Calculated properties

| formula | space group | case | functional | remark | result |
|---|---|---|---|---|---|
| LaAlO3 (amorphous) | - | reaction La-O + HBr → La-Br + H-O of one molecule with one La-O bond, one La–O bond (2.45 Å, chosen for a low saddle-point energy), La under attack 7-fold coordinated by O, leaving O shared by 1 Al and 2 La at 96° and 122° to the bond | r2SCAN+rVV10 | a learned potential made the glass; the molecule falls apart with no barrier; the attacked bond doesn't fully break | calculated HOMO–LUMO gap of the product cell at Γ 4.21 eV |
| amorphous InGaZnO4 surface with 6.9 OH groups per nm² | - | band of the scissor of CH2 bonded to C and Zn (one mode per cell) at the reacting site before the step O-H* + O-ZnEt* → (O)2Zn* + C2H6 (earlier: ZnEt2 binds at O-H and loses Et as C2H6), 1.2 nm² per periodic cell | r2SCAN+rVV10 | not checked against measurements; one small patch, and a learned potential made the glass | infrared intensity per cell for polarization perpendicular to the surface 0.9 km/mol |
| CH3N(CH3)NH* dissociation to CH3N(CH2)NH* + H* at the (111) surface of platinum | - | - | r2SCAN+rVV10//rev-vdW-DF2 | the same calculation in rev-vdW-DF2 missed its lab check; the barrier may be too low, as DFT didn't follow the whole path | transition-state energy relative to the adsorbed reactant 1.15 eV |
| amorphous SiO2 with a surface OH density of 4.1 nm⁻² | - | Ge atom (in Cl2Ge; bonded to 2 Cl, and to 2 O of the surface) of the adsorbed product of the step O-H* + O-GeCl3* → (O)2GeCl2* + HCl (earlier: GeCl4 binds at O-H and loses Cl as HCl), adsorbate coverage of 0.69 per nm² | PBEsol ΔSCF on r2SCAN+rVV10 geometries | not checked against measurements; one small patch, and a learned potential made the glass; the surface is metastable, as it has a lower form; a 3p hole stands in for the 3d one; the product may have lower forms | germanium 3d5/2 core-electron binding energy shift (ΔCEBE) from Ge bonded to 4 Cl in gaseous GeCl4 -0.86 eV |
| AlN(10-10) (one NH2 per top Al, one H per top N) after HF adsorption of 6.5 nm⁻² | - | removal of one surface atom as AlF3(g), 0.93 nm² slab cell | r2SCAN+rVV10 | not checked against measurements; an upper bound | E_removal (easiest site found, any ligands from the surface) 4.79 eV |
| diamond (carbon) | - | O-Be pair (O(C)–Be(C)), lowest-energy configuration for each charge state | HSE06 | - | formation energy relative to the unstrained crystal at -1.5% hydrostatic volume strain, charge -2, Fermi energy at the valence band edge 271 meV; formation energy relative to the unstrained crystal at +1.5% hydrostatic volume strain, charge -2, Fermi energy at the valence band edge -271 meV; ΔEf at -2% biaxial strain in the (001) plane, lowest-energy defect orientation, q = -2, EF = E_VBM 128 meV; ΔEf at +2% biaxial strain in the (001) plane, lowest-energy defect orientation, q = -2, EF = E_VBM -1265 meV; formation energy at -1% strain under [110] uniaxial stress relative to the unstrained crystal, charge state -2, energetically most favourable orientation, Fermi level at the valence band maximum -58 meV; formation energy at +1% strain under [110] uniaxial stress relative to the unstrained crystal, charge state -2, energetically most favourable orientation, Fermi level at the valence band maximum -430 meV |
| bare Mo(110) slab | - | C atom (bonded to H and 2 C, and to Mo of the surface; C-C 1.43 to 1.46 Å, C-surface Mo 2.21 Å; one of 2 alike) of intact adsorbed benzaldehyde, adsorbate coverage of 0.89 per nm² | PBEsol ΔSCF on r2SCAN+rVV10 geometries | not checked against measurements | core-level C 1s binding-energy shift (relative to C bonded to H and 2 C in gaseous benzaldehyde, C-C 1.38 to 1.39 Å, after adding the adsorbate-free surface's work function) -1.98 eV |
| amorphous In-Zn oxide (In:Zn = 5:1) | - | O atom (bonded to 4 In; 2.69 Å from the defect) at interstitial H (charge -1; as H on metal; nearest metals In at 1.8 Å, In at 1.9 Å, In at 3.0 Å, In at 3.5 Å and Zn at 3.6 Å) | r²SCAN | such values missed their lab check; a learned potential made the glass; usually not the lowest form at this charge | electric quadrupole coupling constant C_Q of the O-17 nucleus -1.76 MHz; asymmetry ηQ of the quadrupole coupling tensor 0.32 |
| initially bare Ir(100), after adsorbing 13.6 O per nm² | - | reaction 1/2 O2(g) → O(surface), 1.18 nm² cell | rev-vdW-DF2//r2SCAN+rVV10 | r2SCAN+rVV10 missed its lab check | average reaction energy from zero to this coverage -1.72 eV; avg. reaction energy, initial coverage 10.2 nm⁻², final coverage as stated -1.41 eV |
| adatom of Ni on the S face of free-standing Janus 2H-MoSSe monolayer | - | - | HSE06 | such sites, shapes and spins missed their lab check | spin magnetic moment per supercell, charge state +1 1 μ_B; d(Ni–S) to the nearest neighbour at q = +1 2.25 angstrom; height of the Ni atom above the outermost atomic plane (q = +1) 1.22 angstrom; atomic charge of Ni by Bader partitioning, total charge +1 0.64 e; spin magnetic moment per supercell, charge state 0 0.0 μ_B; d(Ni–S) to the nearest neighbour at q = 0 2.12 angstrom |
| amorphous In-Ga-Zn-O (In:Ga:Zn = 1:3:6) | - | O atom (bonded to 4 Zn; 3.52 Å from the defect) at an O vacancy holding one H (charge -1; as H on metal; the missing O was bonded to 3 In and 1 Zn; nearest metals In at 2.1 Å, Zn at 2.3 Å, In at 2.4 Å, In at 2.4 Å and In at 3.1 Å) | LAK on r2SCAN geometries | such values missed their lab check; a learned potential made the glass; it may ionize in a larger cell; metals trap two of the electrons, and in HSE06 such forms are almost never as stable as charge +1; the sign means little, as η is near 1 | electric quadrupole coupling constant C_Q of the O-17 nucleus -1.98 MHz |
| product complex of the gas-phase protolysis MgCp2 + HCOOH → Mg(HCOO)Cp + CpH | - | multiplicity = 1 | PW6B95-D3(BJ)//ωB97X-D3(BJ) | not checked against measurements | ΔH(298 K) relative to separated reactants -97.6 kJ/mol |
| a bilayer of boron phosphide on WSSe (Se-W-S from the bottom) in AbA Ca stacking | - | sites lettered from the bottom, anions in capitals, strained to a common lattice | rev-vdW-DF2 | not checked against measurements | calculated band gap 0.97 eV |
| GeS2 (amorphous) | - | one CO2 molecule, saddle-point configuration at one amorphous cell's bottleneck, nearest atom 2.52 Å from the bottleneck center in the gas-free matrix, minimum penetrant–matrix distance O–S 2.88 Å | r2SCAN+rVV10 | a learned potential made the glass; the barrier is only a lower bound for its path | QTAIM charge of the molecule -0.07 e; longest molecular bond length 1.170 angstrom; maximum host-atom displacement 0.61 angstrom; strain energy stored in the glass 0.33 eV |
| 4H-silicon carbide | - | Ir-on-Si substitution (Ir(Si)), 4H polytype, charge -1, spin 1, on the hexagonal site of Si, about Cs symmetry, nucleus: Ir with 4 C at 2.01 to 2.08 Å, part of the defect and with the most spin | PBEsol on HSE06 geometries | the ground state is unsure | spin-up minus spin-down electron count in the atom's Voronoi cell 0.669 electrons |
| excess Mo atom in non-crystalline La2Si2O7 | - | Fermi level at the middle of the band gap | PBEsol on r2SCAN geometries | not checked against measurements; a learned potential made the glass; a higher charge may be more stable | energetically favored charge state 4 e |
| bare Ta(110) | - | surface Ta atom (bonded to 10 Ta, and to 2 C and Hf of the adsorbate; 0.1 Å above the adsorbate-free surface's top heavy atom) beside intact adsorbed HfCp(NMe2)3, coverage 0.81 per nm² | r2SCAN+rVV10 | partly dissociated, with a bond stretched by over 18% | lower end of the Ta–Ta bond-length range 2.80 angstrom; longest Ta-Ta bond distance 3.37 angstrom; shortest Ta–C_ads bond distance 2.43 angstrom; longest Ta–C bond length to the adsorbate 2.45 angstrom; Ta(surface)-Hf(adsorbate) bond distance 3.01 angstrom |
| h-BN | P63/mmc | B on N's site next to N on B's site, at the measured lattice, charge +1, spin 1/2, about Cs symmetry | PBEsol on HSE06 geometries | - | total boron spin population 0.07 electrons; total nitrogen spin population 0.93 electrons |
| galena (lead sulfide) | #225 | H-on-S substitution (H(S)) | r2SCAN+rVV10 with HSE06 band edges + a hydrogenic model with r2SCAN's band mass | spin-orbit coupling matters here, and is left out; this method missed its lab check | (0/1+) defect level above the top of the valence band 0.80 eV; (0/1+) defect level below the bottom of the conduction band 0.00 eV |
| ordered ZnSe0.25S0.75 | #215 | Al at an interstitial site (Al(i)), chemically ordered alloy | DD-RSH-CAM | a lower state may be missing; a charge may not be stable; the guest may have taken a host atom's site; this method missed its lab check on levels | zero-phonon line (ZPL) for hole capture at q = +2 2.17 eV; relaxation energy E_rel (hole capture, initial charge +2) 0.84 eV; peak emission energy Eem for hole capture at charge +2 (if radiative) 1.33 eV; emission linewidth at 300 K for hole capture by the +2 charge state 0.52 eV |
| c-indium oxide | - | O-O pair (O(i)–O(i)), charge -2, C1 symmetry, local vibrational mode: the 3rd highest of 5 | PBEsol at r2SCAN's lattice | its lab check passed, but had no case like this | harmonic vibrational frequency (80-site supercell, single k-point) 687 cm⁻¹ |
| lone ruthenium adatom on monolayer MoTe2 | - | adsorbed without reacting with the surface | PBEsol | the same calculation in r2SCAN+rVV10 missed its lab check; an atom lies within the surface | adatom adsorption energy vs. free atom, sign chosen so that positive means bound 5.05 eV |
| Si(100)(2×1) with two H atoms per dimer (one on each Si) | - | etch step (*Si)2SiBr2 + Br2(g) → (*Si)SiBr3 + *SiBr (Br2 breaking the Si-Si back bond; once the site has reacted with 1 HBr), A_cell = 1.18 nm² | RPBE//r2SCAN+rVV10 | not checked against measurements | pre-reaction adsorption energy (negative = favorable) 0.12 eV; E_rxn (product minus isolated reactants) -0.20 eV; reaction energy at the most favourable site found (product relative to separated reactants) -0.35 eV |
| perovskite SrHfO3 with 2 Nd for Sr and 1 Sr vacancy in 8 formula units | - | lowest arrangement found, stress-free, space group Pm, pseudocubic axes a ≤ b ≤ c | PBEsol on r2SCAN+rVV10 geometries | this method missed its lab check | high-frequency dielectric constant along a 4.45; optical dielectric constant along the b axis 4.45; c-axis electronic dielectric constant 4.52 |
| gas-phase complex formed between HfCl4 and CH3CH(CH3)OH before protolysis releases HCl and leaves Hf(CH3CH(CH3)O)Cl3 | - | multiplicity = 1 | PBE0-D3(BJ)//ωB97X-D3(BJ) | not checked against measurements | ΔH(298 K) relative to separated reactants -86.1 kJ/mol |
| theta-alumina | - | N-N pair (N(O)–N(O)), charge +2, at a 3-fold site of O, Ci symmetry, atom: one of the defect's two N, with 1 N and 2 Al as neighbours | r²SCAN | - | highest local vibrational mode (LVM) frequency with only this atom allowed to move 1095 cm⁻¹; ν̃_E (intermediate-stiffness axis, all other atoms fixed) 644 cm⁻¹; ν̃_E (softest axis, all other atoms fixed) 442 cm⁻¹ |
| SrO-terminated (001) face of tetragonal SrTiO3, bare to begin with, after each of 7.4 O per nm² is replaced by 2 F | - | 1.21 nm² slab cell | RPBE//r2SCAN+rVV10 | a rebuilt layer, which a real surface needn't reach | shift of the vacuum level from the unmodified surface, relative to the potential deep in the slab 2.75 eV |
| Cu at the Ir(111)/Ti(0001) coincidence interface | - | area per solute 1.02 nm², surface cell ratio 16:13, relative rotation 13.9°, residual Ti strain 2.7% / 2.7% | PBEsol | the same calculation in r2SCAN missed its lab check; an idealized interface, with no sites tried inside the Ti; the interface's composition is only metastable; a lower structure may exist; the conductor would break within itself first | Rice-Wang change in cleavage work per impurity atom (negative when embrittling), impurity left on the Ir side of the cleaved interface -0.18 eV |
| reaction Rh(Me-amd)(CO)2* → Rh(CO)2* + Me-amd* on Rh(111) precovered with 23.5 B per nm² | - | 1.57 nm² cell, Me-amd: N,N'-dimethylacetamidinate | optB88-vdW//rev-vdW-DF2 | the same calculation in rev-vdW-DF2 missed its lab check on clean surfaces' barriers; the layer has a lower arrangement that the search missed; the surface itself rearranges; the search may have missed a lower arrangement of the layer; DFT didn't follow the whole path; it binds differently on the clean surface | transition-state energy relative to that on the clean surface, both referenced to the gas phase 1.07 eV |
| gaseous MnO2F | - | name: fluorodioxomanganese | G0W0@ωB97X-D3(BJ)//ωB97X-D3(BJ) | not checked against measurements; a ground state's spin is unsure | electron binding energy of occupied level 7, numbered downward from the highest with degenerate levels taken together 14.6 eV; electron binding energy of occupied level 8, numbered downward from the highest with degenerate levels taken together 15.1 eV; electron binding energy of occupied level 9, numbered downward from the highest with degenerate levels taken together 15.1 eV; electron binding energy of occupied level 10, numbered downward from the highest with degenerate levels taken together 15.7 eV; electron binding energy of occupied level 11, numbered downward from the highest with degenerate levels taken together 15.8 eV; electron binding energy of occupied level 12, numbered downward from the highest with degenerate levels taken together 16.3 eV |
| tin dioxide | #136 | brittle cleavage parallel to the (110) crystallographic plane, tetragonal rutile structure, split between adjacent oxygen planes spaced 0.75 Å apart | r²SCAN | on a k-mesh that may miss the band edges | calculated Eg (rigid opening δ = 0.15 Å) 1.65 eV; calculated Eg (rigid opening δ = 0.3 Å) 1.56 eV; calculated Eg (rigid opening δ = 0.45 Å) 1.46 eV; calculated Eg (rigid opening δ = 0.6 Å) 1.26 eV; calculated Eg (rigid opening δ = 0.8 Å) 1.00 eV; calculated Eg (rigid opening δ = 1.05 Å) 0.78 eV |
| amorphous InGaO_x (In/Ga = 2/1) | - | O atom (neighbours Ga at 1.98 Å (which has 6 O), In at 2.10 Å (6 O), In at 2.14 Å (6 O)), melt-quench model no. 2, without defects, 1 eV smearing, energy calibration from the experimental ZnO peak position | LAK with a full core hole on r2SCAN geometries | such values missed their lab check; a learned potential made the glass | O K-edge onset energy (σ = 0.25 Mb) 531.02 eV; center of mass of the O K-edge XAS spectrum between 528 and 548 eV 538.37 eV; 1st peak energy in O K-XANES (of 4 peaks) 533.7 eV; O K-edge NEXAFS peak energy (2nd peak out of 4) 537.4 eV; O K-edge photoabsorption peak location (no. 3 of 4) 540.0 eV; E_peak (O K-edge XAS, peak 4 of 4) 545.6 eV |